First-principles data

Task: estimate the r2SCAN result for the Zr–Ca complex (ZrY–CaY) in cubic yttrium oxide (net charge 0, on 6-fold Y (Y–O distance 2.28 Å) and 6-fold Y (Y–O distances 2.25 to 2.33 Å) sites) (remark: such values missed their lab check).
Answer: initial-state O 1s binding-energy shift from the perfect crystal (one atom 3.2 Å from the defect's centre) 0.35 eV, initial-state O 1s binding-energy shift from the perfect crystal (one atom 3.8 Å from the defect's centre) 0.33 eV and initial-state O 1s binding-energy shift from the perfect crystal (mean over 2 atoms 3.9 Å from the defect's centre) -0.34 eV

Q: What does r2SCAN give for the Ta–In complex (TaHf–InHf) in monoclinic hafnium oxide (net charge 0 e) (remark: such values missed their lab check)?
A: The initial-state O 1s binding-energy shift from the perfect crystal (one atom 3.1 Å from the defect's centre, the lower in value of 2 sorts there) is -0.15 eV, the initial-state O 1s binding-energy shift from the perfect crystal (one atom 3.1 Å from the defect's centre, the higher in value of 2 sorts there) is 0.21 eV, the initial-state O 1s binding-energy shift from the perfect crystal (one atom 3.3 Å from the defect's centre) is 0.30 eV, the initial-state O 1s binding-energy shift from the perfect crystal (one atom 3.4 Å from the defect's centre) is -0.10 eV, the initial-state O 1s binding-energy shift from the perfect crystal (one atom 3.8 Å from the defect's centre) is 0.27 eV and the initial-state O 1s binding-energy shift from the perfect crystal (one atom 3.9 Å from the defect's centre) is -0.33 eV.

Q: What does r2SCAN give for the N–Ge complex (NO–GeZr) in monoclinic zirconia (P21/c) (q = +1, 3-fold coordinated O site, host O–Zr bond lengths 2.05–2.16 Å) (remark: such values missed their lab check)?
A: The initial-state O 1s binding-energy shift from the perfect crystal (one atom 3.1 Å from the defect's centre, the higher in value of 2 sorts there) is 0.76 eV, the initial-state O 1s binding-energy shift from the perfect crystal (one atom 3.3 Å from the defect's centre) is -0.02 eV, the initial-state O 1s binding-energy shift from the perfect crystal (one atom 3.5 Å from the defect's centre, the lower in value of 2 sorts there) is 0.32 eV, the initial-state O 1s binding-energy shift from the perfect crystal (one atom 3.5 Å from the defect's centre, the higher in value of 2 sorts there) is 0.43 eV, the initial-state O 1s binding-energy shift from the perfect crystal (one atom 3.6 Å from the defect's centre) is 0.28 eV and the initial-state O 1s binding-energy shift from the perfect crystal (one atom 5.2 Å from the defect's centre) is 0.48 eV.

Q: What does r2SCAN give for the Y–F complex (YZr–FO) in HZO (HfZrO4) (Pc) (polar orthorhombic, layer-by-layer Hf/Zr ordering on (001), defect charge -2, O site (nearest neighbors: 2 Zr at 2.04–2.16 Å, 1 Hf at 2.13 Å)) (remark: such values missed their lab check)?
A: The initial-state O 1s binding-energy shift from the perfect crystal (one atom 3.4 Å from the defect's centre, the lower in value of 2 sorts there) is -0.37 eV, the initial-state O 1s binding-energy shift from the perfect crystal (one atom 3.4 Å from the defect's centre, the higher in value of 2 sorts there) is -0.29 eV and the initial-state O 1s binding-energy shift from the perfect crystal (one atom 3.5 Å from the defect's centre) is -0.17 eV.

Task: estimate the r2SCAN result for the vacancy–Y complex (VLa–YLa) in hexagonal lanthanum oxide (P-3m1) (net charge -3 e) (remark: such values missed their lab check).
Answer: initial-state O 1s binding-energy shift from the perfect crystal (one atom 1.4 Å from the defect's centre) -0.69 eV, initial-state O 1s binding-energy shift from the perfect crystal (one atom 2.1 Å from the defect's centre) -0.63 eV, initial-state O 1s binding-energy shift from the perfect crystal (mean over 2 atoms 3.1 Å from the defect's centre) -0.29 eV, initial-state O 1s binding-energy shift from the perfect crystal (one atom 3.2 Å from the defect's centre) -0.65 eV, initial-state O 1s binding-energy shift from the perfect crystal (one atom 3.3 Å from the defect's centre) -0.65 eV and initial-state O 1s binding-energy shift from the perfect crystal (one atom 3.8 Å from the defect's centre, the lower in value of 2 sorts there) -0.59 eV

Task: estimate the r2SCAN result for a Ni substitutional on Ti (NiTi) in anatase titanium dioxide (I41/amd) (net charge 0 e) (remark: such values missed their lab check; metastable, as the same atoms form a lower defect).
Answer: initial-state O 1s binding-energy shift from the perfect crystal (mean over 4 atoms 1.9 Å from the defect's centre, the lower in value of 2 sorts there) 0.29 eV, initial-state O 1s binding-energy shift from the perfect crystal (mean over 2 atoms 1.9 Å from the defect's centre, the higher in value of 2 sorts there) 0.43 eV, initial-state O 1s binding-energy shift from the perfect crystal (one atom 3.9 Å from the defect's centre) -0.02 eV and initial-state O 1s binding-energy shift from the perfect crystal (mean over 2 atoms 4.2 Å from the defect's centre) 0.08 eV

Q: What does r2SCAN give for the In–Ge complex (InGa–GeGa) in monoclinic gallium oxide (charge state +1, at two Ga sites coordinated by 4 O at 1.84–1.87 Å and 6 O at 1.94–2.07 Å, respectively) (remark: such values missed their lab check)?
A: The initial-state O 1s binding-energy shift from the perfect crystal (one atom 3.0 Å from the defect's centre, the higher in value of 2 sorts there) is 0.84 eV, the initial-state O 1s binding-energy shift from the perfect crystal (one atom 3.2 Å from the defect's centre) is 0.21 eV, the initial-state O 1s binding-energy shift from the perfect crystal (one atom 3.3 Å from the defect's centre) is 0.27 eV and the initial-state O 1s binding-energy shift from the perfect crystal (one atom 3.7 Å from the defect's centre) is 0.20 eV.